Computed values

Formula  Space group  Functional  Result
LiRh₂As  Fm3̄m, No. 225  DFT (r2SCAN)  phonon-limited resistivity at 300 K along the most conductive direction (r2SCAN) 16.83 μΩ cm
Sr2IrH4  I4/mmm  DFT (r2SCAN)  phonon-limited resistivity at 300 K along the most conductive direction (r2SCAN) 19.26 μΩ cm; ratio of the largest to the smallest principal resistivity calculated with r2SCAN 2.63; electrical resistivity due to phonon scattering at 77 K, calculated with Ziman's formula and the r2SCAN functional 3.38 μΩ cm; r2SCAN phonon-limited TCR at 300 K 0.435 % per K; Drude mean free time of electrons at 300 K from the r2SCAN functional 23.9 fs; unscreened plasma frequency ω_p from the r²SCAN functional 2.90 eV
AcOsSi₃  I4mm, No. 107  DFT (r2SCAN)  phonon-limited resistivity at 300 K along the most conductive direction (r2SCAN) 27.46 μΩ cm
Ac4Sb3Br  Pm-3m  DFT (r2SCAN)  phonon-limited resistivity at 300 K along the most conductive direction (r2SCAN) 39.79 μΩ cm; ratio of the largest to the smallest principal resistivity calculated with r2SCAN 1; electrical resistivity due to phonon scattering at 77 K, calculated with Ziman's formula and the r2SCAN functional 8.84 μΩ cm; r2SCAN phonon-limited TCR at 300 K 0.34 % per K; Drude mean free time of electrons at 300 K from the r2SCAN functional 10.2 fs; unscreened plasma frequency ω_p from the r²SCAN functional 3.47 eV
LiYTl₂  Fm3̄m, No. 225  DFT (r2SCAN)  phonon-limited resistivity at 300 K along the most conductive direction (r2SCAN) 21.24 μΩ cm; ratio of the largest to the smallest principal resistivity calculated with r2SCAN 1; electrical resistivity due to phonon scattering at 77 K, calculated with Ziman's formula and the r2SCAN functional 4.71 μΩ cm; r2SCAN phonon-limited TCR at 300 K 0.342 % per K; Drude mean free time of electrons at 300 K from the r2SCAN functional 9.4 fs; unscreened plasma frequency ω_p from the r²SCAN functional 4.96 eV
B2 ScRh  -  DFT (r2SCAN)  phonon-limited resistivity at 300 K along the most conductive direction (r2SCAN) 3.64 μΩ cm; ratio of the largest to the smallest principal resistivity calculated with r2SCAN 1; electrical resistivity due to phonon scattering at 77 K, calculated with Ziman's formula and the r2SCAN functional 0.52 μΩ cm; r2SCAN phonon-limited TCR at 300 K 0.37 % per K; Drude mean free time of electrons at 300 K from the r2SCAN functional 65.6 fs; unscreened plasma frequency ω_p from the r²SCAN functional 4.53 eV
LaThBeSi₃  Fmmm, No. 69  DFT (r2SCAN)  phonon-limited resistivity at 300 K along the most conductive direction (r2SCAN) 24.64 μΩ cm
YbZnGe  P63mc  DFT (r2SCAN)  phonon-limited resistivity at 300 K along the most conductive direction (r2SCAN) 18.24 μΩ cm; ratio of the largest to the smallest principal resistivity calculated with r2SCAN 2.32; electrical resistivity due to phonon scattering at 77 K, calculated with Ziman's formula and the r2SCAN functional 4.32 μΩ cm; r2SCAN phonon-limited TCR at 300 K 0.35 % per K; Drude mean free time of electrons at 300 K from the r2SCAN functional 34.2 fs; unscreened plasma frequency ω_p from the r²SCAN functional 2.52 eV